An Al substitutional adjacent to Ni in an interstitial position in silicon (charge 0, spin 1/2, about Cs symmetry, nucleus: Si with 1 Ni at 2.32 Å and 4 Si at 2.35 to 2.45 Å, 2.32 Å from the atom with the most spin) was studied in PBEsol on HSE06 geometries (remark: the isotropic part lacks core polarization), where its isotropic ²⁹Si hyperfine coupling a equals -5.93 MHz and its axial ²⁹Si hyperfine coupling b (A∥ = a + 2b) equals -7.15 MHz.